Calculations on oxygen vacancy with incorporated hydrogen near the interface of amorphous SiO2 on amorphous InGaZnO4, model 2 (0.5 Å into the amorphous InGaZnO4 from interface 1) with HISS (remark: one site in one model; includes a wider rearrangement of the stack; a lower structure may be missing; the passivant doesn't stay bonded at the defect; not checked against measurements) yield a passivation reaction energy referenced to H2 molecules, with the Fermi level at mid-gap of amorphous InGaZnO4 (negative = exothermic) of -1.69 eV.

Calculations on Sn on Ga's site with added H near the interface of amorphous Al2O3 on amorphous InGaZnO4 (0.6 Å into the amorphous InGaZnO4 from interface 1) with HSE06 (remark: one site in one model; not checked against measurements) yield a passivation reaction energy referenced to H2 molecules, with the Fermi level at mid-gap of amorphous InGaZnO4 (negative = exothermic) of -1.98 eV.

With HSE06, we obtain for oxygen vacancy with incorporated hydrogen near the interface between amorphous HfO2 and the amorphous In3GaZn2O8 beneath it (2.9 Å into the amorphous In3GaZn2O8 from interface 1) (remark: one site in one model; includes a wider rearrangement of the stack; a lower structure may be missing; the passivant doesn't stay bonded at the defect; its depth differs with its charge; not checked against measurements) a passivation reaction energy referenced to H2 molecules, with the Fermi level at mid-gap of amorphous In3GaZn2O8 (negative = exothermic) of -1.54 eV.

With HISS, we obtain for aluminum on the indium site with added hydrogen near the interface of a-HfO2 on a-In2O3 (0.3 Å into the amorphous In2O3 from interface 1) (remark: one site in one model; not checked against measurements) a passivation reaction energy referenced to H2 molecules, with the Fermi level at mid-gap of amorphous In2O3 (negative = exothermic) of -2.36 eV.

With r²SCAN+rVV10, we obtain for the H-decorated O dangling bond at an Hf–O–Hf site near the interface of monolayer WSe2 capped with amorphous HfO2 (1.5 Å into the amorphous HfO2 from interface 1) (remark: one site in one model; a lower structure may be missing; not checked against measurements) a passivation reaction energy (negative if exothermic) exchanging atoms with H2 molecules (Fermi level at mid-gap of monolayer WSe2) of -0.63 eV.

With r2SCAN, we obtain for an In vacancy with 3 added H atoms near the amorphous Al2O3/bixbyite In2O3(001) interface (3.7 Å into the bixbyite In2O3 from interface 1) (remark: one site in one model; not checked against measurements) a ΔEr (exothermic if negative) for passivation with H2 molecules as the atom source or sink, at εF = midgap of In2O3 (bixbyite) of -8.02 eV.

Calculations on Sn on Ga's site with added H near the interface of amorphous Al2O3 on amorphous InGa3Zn2O8 (6.3 Å into the amorphous InGa3Zn2O8 from interface 1) with HSE06 (remark: one site in one model; includes a wider rearrangement of the stack; its depth differs with its charge; not checked against measurements) yield a passivation reaction energy referenced to H2 molecules, with the Fermi level at mid-gap of amorphous InGa3Zn2O8 (negative = exothermic) of -2.02 eV.

With HISS, we obtain for an O vacancy with added 2 H near the interface of amorphous HfO2 on amorphous InGaZn4O7 (0.2 Å into the amorphous HfO2 from interface 1) (remark: one site in one model; the defect moves or rebonds away from this site; a lower structure may be missing; the passivant doesn't stay bonded at the defect; not checked against measurements) a passivation reaction energy referenced to H2 molecules, with the Fermi level at mid-gap of amorphous InGaZn4O7 (negative = exothermic) of -3.92 eV.

Calculations on aluminum on the gallium site with added hydrogen near the interface of a-HfO2 on a-InGa3Zn2O8 (1.1 Å into the amorphous InGa3Zn2O8 from interface 1) with HSE06 (remark: one site in one model; not checked against measurements) yield a passivation reaction energy referenced to H2 molecules, with the Fermi level at mid-gap of amorphous InGa3Zn2O8 (negative = exothermic) of -2.16 eV.

Calculations on an N dangling bond (back-bonded to two Si atoms) with added H near the Si3N4/Si(001) interface (0.7 Å into the Si from interface 1) with r2SCAN (remark: one site in one model; a lower structure may be missing; the same calculation in HSE06 missed its lab check) yield a defect passivation energy with chemical potentials set by H2 molecules (Fermi energy at Si midgap, negative if exothermic) of -1.20 eV.

With HISS, we obtain for aluminum on the gallium site with added hydrogen near the interface of a-HfO2 on a-InGaZnO4 (1.0 Å into the amorphous InGaZnO4 from interface 1) (remark: one site in one model; not checked against measurements) a passivation reaction energy referenced to H2 molecules, with the Fermi level at mid-gap of amorphous InGaZnO4 (negative = exothermic) of -2.79 eV.

Calculations on a regular Si-Si bond with added H near the interface of nitrided SiO2 on Si(001) (1.2 Å into the Si from interface 1) with HSE06 (remark: one site in one model; not checked against measurements) yield a defect passivation energy with chemical potentials set by H2 molecules (Fermi energy at Si midgap, negative if exothermic) of 0.54 eV.

Calculations on near-interfacial V_O defect containing 2 added H atoms, a-Al2O3 on a-InGaZn4O7 (0.7 Å into the amorphous Al2O3 from interface 1) with HISS (remark: one site in one model; includes a wider rearrangement of the stack; a lower structure may be missing; the passivant doesn't stay bonded at the defect; not checked against measurements) yield a passivation reaction energy referenced to H2 molecules, with the Fermi level at mid-gap of amorphous InGaZn4O7 (negative = exothermic) of -3.57 eV.

Calculations on an O vacancy with added H near the interface of SiO2 on the polar faces of 4H-SiC (0.9 Å into the amorphous SiO2 from interface 1, the Si face, (0001), of 4H-SiC against SiO2) with HISS (remark: one site in one model; not checked against measurements) yield a ΔE_pass (molecular H2 reference, EF at 4H-SiC midgap, negative if exothermic) of -0.08 eV.